formula	space group	case	method	remark	result
Hf4FeZn3	P4/mmm	neutral Hf vacancy defect (14-fold site), cell size N_atoms = 32	PBEsol+DMFT	-	largest local d moment surviving at long times in the paramagnet 0.373 μB; largest instantaneous d-shell magnetic moment 1.724 μB
Ce2Ru2Al	-	(010) film, about 10 Å thick, with Lu for the outermost Ce	PBEsol	doubtful: the cells may differ in a second way, such as a distortion that only some of them made, so their differences needn't come from the stated change	average nearest-neighbor distance 2.603 Å; thickness between the outermost atoms 7.341 Å; substituent–host NN distance in the slab 2.773 Å
rutile germania	-	Ta substituting for Ge, substitution level 1/8	DD-RSH-CAM	doubtful: differences from other cells or methods may come from unequal k-meshes, smearings or other settings	maximum local spin moment 0.467 μB
LiSnAs	R-3m	neutral antisite Sn on the Li sublattice, 24-atom cell, chemical potentials of the pure elements	PBEsol	-	E_form 2.03 eV
Ca2Rh4InSb3	C222	-	HSE12s	-	density of electronic states g(E) within roughly 0.4 eV on either side of the Fermi level 0.448 states/eV per atom
Ti3RhPt2	P4/mmm	-	HSE06	-	average volume per atom 15.0 Å^3/atom
Y2Ir4GaGe3	P-4m2	-	r2SCAN	-	unit cell dimension a 4.162 Å; cell parameter along the c axis 10.22 Å
CdGa2Se2Te2	C2	Bi substituting for Te, substitution level 1/10	r2SCAN	doubtful	theoretical maximum bandgap in the neighbourhood of the Fermi energy 0.542 eV
(001)-oriented BaIrP surface	Cmce	11.5 Å thick film	r2SCAN	-	density of electronic states g(E) within roughly 0.2 eV on either side of the Fermi level 0.789 states/eV per atom
Ba4AuGa	P4/mmm	Y substituting for Ba (next to 5 Ba and 4 Ga), substitution level 1/16	vdW-DF-cx	doubtful: it includes the strain energy of another functional's geometry	substitution energy -0.04 eV
(100)-oriented V5Au surface	Cmmm	6.5 Å thick film	r2SCAN+SOC	-	work function φ 4.86 eV
TaRuRh2	P4/mmm	Ir substituting for Ru, substitution level 1/8	r2SCAN+SOC	doubtful: it includes the strain energy of another functional's geometry	substitution energy -0.75 eV
LiNbO3-type ZnTiO3	R3c	Mg substituting for Ti, 12.5% Mg	r2SCAN	-	unit cell dimension a 5.077 Å; cell parameter along the c axis 13.81 Å; doped-site bond distance d_avg, averaged over the 3 nearest neighbours 2.018 Å; per-atom volume change ΔV/V_0 0.195 %
ScNiAl4	P21/m	(110) surface, 3.8 Å film	MACE-MPA-0 (machine-learned potential)	-	surface energy σ 1.47 J m-2
(110)-oriented InBN2 surface	I-42d	9.5 Å thick film	HSEsol	doubtful: it includes the strain energy of another functional's geometry	surface energy σ 1.44 J m-2
Mg2CdZn3O6	Pm	neutral Cd interstitial, 24-atom cell	DD-RSH-CAM	doubtful	theoretical maximum bandgap in the neighbourhood of the Fermi energy 2.063 eV